At the DFT-r2SCAN level, Mn2Pd5Cu (I4/mmm) shows a B_0 of 161 GPa.
At the r²SCAN+rVV10 level, Cu7Ti10S20 (Cm) shows a B_0 of 87 GPa.
At the DFT-r2SCAN level, Ca5SiO4(PO4)2 (P212121) shows a B_0 of 76 GPa.
At the DFT-r2SCAN level, YRhO3 (Pnma) shows a volume of 11 Å3/atom.